Calculated properties

Calculations on substitutional germanium on the arsenic site in Sr₃As₂ (strontium arsenide) (C2/m) (1 in 14) with r2SCAN+rVV10 yield a net spin moment of the cell of 1 μB and a largest spin moment on one atom of 0.441 μB.